1. Ru(0001) with adsorbed CHCH(O)CHC: rev-vdW-DF2 shortest C–Ru bond length between adsorbate and surface 2.00 Å, shortest O–Ru bond length between adsorbate and surface 2.04 Å, length of the longest C-C bond within the adsorbed species 1.56 Å, longest carbon-hydrogen bond length in the adsorbate 1.12 Å, intra-adsorbate C–O bond length 1.49 Å